DFT results

PBEsol predicts that a neutral Ru-on-Si antisite defect (next to 6 Ru and 3 Zr) in ZrRuSi (Cc) (relative to the pure elements, supercell of 36 atoms) has an energy of formation of 2.3 eV.
PBEsol predicts that the (110) surface plane of K₂CuO₂ (I4/mmm) (slab thickness = 10.9 Å) has an E_surf of 0.2 J m⁻².
PBEsol predicts that a Rh-on-Co substitution (14-fold site) in RuCo₂Ni₂Al₅ (Cm) (substituted fraction x = 1/6) has a lattice constant a of 7.070 angstrom, a b of 4.080 angstrom, a c of 8.659 angstrom, an average bond length at the dopant site (14 nearest neighbors) of 2.691 angstrom and a ΔV_atom/V_atom of 1.101 %.
vdW-DF2 predicts that a (110)-oriented slab of AuAg₈ (t_film ≈ 12 Å, surface ∥ parent {100}_cubic, outermost Ag → Cu) has a density of states within about 0.2 eV of the Fermi energy of 0.297 states/eV per atom.
r2SCAN gives the (110) surface plane of Ir₈In (I4/mmm) (slab thickness = 11.6 Å) a calculated band gap of 0.0 eV.
PBEsol+U predicts that scheelite LuVO₄ has a calculated width of the largest electronic gap close to EF of 2.802 eV and a calculated ε(lowest unoccupied) − ε(highest occupied) of 2.802 eV. Measurements on LuVO4 (I41/amd) find a band gap of 3.8 eV (single crystal).
r2SCAN predicts that the (110) surface of Ca3AgIn2 (P4/mmm) (5.2 Å film) has an E_surf of 0.6 J m⁻².
rVV10 gives Sn4PtS8Se2 (Cm) a directionally averaged hole effective mass (harmonic mean) of 0.397 m₀, an isotropic shear modulus μ (Hill approximation) of 20.79 GPa, an E_Hill of 52.48 GPa and a Poisson's ratio from the Hill-averaged bulk and shear moduli of 0.262.
PET-OMAD-S (machine-learned potential) gives a neutral Pd vacancy (site 1 of 2) in Zr2Pd3Te10 (P-1) (30-atom cell, from the pure elements) (remark: doubtful: it includes the strain energy of another functional's geometry) an energy of formation of 1.6 eV.
mBEEF predicts that the (010) surface plane of Sc₂HfNiCu₂Al₃ (Amm2) (slab thickness = 12.0 Å) has a density of states within about 0.2 eV of the Fermi energy of 0.624 states/eV per atom.
PBEsol gives the (001) surface plane of NiCu (C2/m) (slab thickness = 4.2 Å) a magnetic moment of 0.2 μB/atom.
HSE06 predicts that a neutral Hf vacancy in Hf2CSb (P63/mmc) (32-atom cell) has a density of states within about 0.4 eV of the Fermi energy of 0.386 states/eV per atom.
HSE06 predicts that the (0001) surface plane of MoGe₂ (P6₂22) (slab thickness = 9.0 Å) (remark: doubtful: it includes the strain energy of another functional's geometry) has an E_surf of 1.7 J m⁻².
MS-B86bl predicts that a neutral Ba vacancy in Ba2CdSe2F2 (P-4m2) (28-atom cell, from the pure elements) (remark: doubtful: it includes the strain energy of another functional's geometry) has an energy of formation of 7.0 eV.
PBEsol predicts that Fe₄Pt₄Ni₅ (I4/m) has an E_form of -0.1 eV atom⁻¹.
HSEsol predicts that a (112̄0)-oriented slab of Ni₃GeSi (thickness: approx. 8 Å, indexing: ordered cell, substitution: Ti for outermost Ge) has a calculated band gap of 0.0 eV.
B3LYP gives rhombohedral BiFeO3 (R3c) a calculated width of the largest electronic gap close to EF of 3.600 eV, a calculated ε(lowest unoccupied) − ε(highest occupied) of 3.600 eV and a maximum spin magnetic moment on a single atom of 3.987 μB. When it is measured, the ordered moment is 3.75 μB (R3c, for Fe).
HSE12 gives L12 NbRu₃ (Pm3̄m) a density of states within about 0.4 eV of the Fermi energy of 0.801 states/eV per atom.
r2SCAN predicts that Hg₃Cd₃Se₂Te₄ (Pmm2) has a lattice constant a of 4.567 angstrom, a b of 4.567 angstrom, a c of 19.11 angstrom, a D_calc of 6.696 g cm⁻³, a ⟨dNN⟩ of 2.772 angstrom and a mean separation ⟨d⟩ between cadmium and its 4 closest neighbors of 2.757 angstrom.
rev-vdW-DF2 predicts that ordered SbGaS₀.₅Te₀.₅Se₂ (Cm) has a density of states within about 0.4 eV of the Fermi energy of 0.144 states/eV per atom.
PBEsol gives a Cd-on-Ga substitution (site 3 of 4) in CaNi₄Ga₈ (C2/m) (substituted fraction x = 1/16) a substitutional energy of 0.7 eV.
PBEsol predicts that an Ir-on-Co substitution in CoPt₇ (Fm3̄m) (substituted fraction x = 1/4) has a density of states within about 0.4 eV of the Fermi energy of 1.415 states/eV per atom, a spin polarization near the Fermi level of -19.26 % and a maximum spin magnetic moment on a single atom of 2.080 μB.
r²SCAN+rVV10 predicts that a Fe-on-Ni substitution in TaNi₃ (Pm3̄n) (substituted fraction x = 1/24) has a density of states within about 0.4 eV of the Fermi energy of 0.776 states/eV per atom, a spin polarization near the Fermi level of -9.34 %, a total spin moment ms of the cell of 3.999 μB and a maximum spin magnetic moment on a single atom of 2.708 μB.
r2SCAN predicts that a neutral Zr vacancy (site 2 of 2) in ScHfZr₆ (P6̄m2) (24 atoms/cell) has an average outward movement of the atoms coordinating the defect site of 0.003 angstrom and a maximum displacement of a host atom from its unrelaxed position of 0.080 angstrom.
TASK predicts that the (110) surface plane of Au₈Sn (I4/mmm) (slab thickness = 12.5 Å) has a density of states within about 0.2 eV of the Fermi energy of 0.303 states/eV per atom.
PET-OMAD-S (machine-learned potential) gives a Pb-on-Sn substitution (site 1 of 3) in Zn₃Al₂Sn₃N₈ (Pm) (substituted fraction x = 1/6) a substitutional energy of 1.9 eV.
PBEsol predicts that Zr₂MoGe₂ (P4/mbm) has a K0 of 166 GPa.
PBEsol gives Ti substituting for Ga (site 2 of 4) in CdGa4P4S (Cm) (1 in 12) a total spin moment ms of the cell of 1 μB and a maximum spin magnetic moment on a single atom of 0.664 μB.
r²SCAN+SOC predicts that a neutral Si-on-Ga antisite in Y2GaSi2 (P4/mbm) (30-atom cell, from the pure elements) (remark: doubtful: it includes the strain energy of another functional's geometry) has an energy of formation of 0.6 eV.
r²SCAN+D3(BJ) gives a neutral In vacancy (next to 1 Ga and 3 S) in ordered In₀.₅Ga₀.₅S₀.₅Se₀.₅ (R3m) (relative to the pure elements, supercell of 32 atoms) an energy of formation of 3.8 eV.
PBEsol gives the (100) surface plane of YScSb (P4/nmm) (slab thickness = 6.4 Å) a density of states within about 0.2 eV of the Fermi energy of 1.449 states/eV per atom.
LDA predicts that Sb substituting for Hg in HgTe (F-43m) (1 in 16) (remark: doubtful: it includes the strain energy of another functional's geometry) has a substitutional energy of 1.5 eV.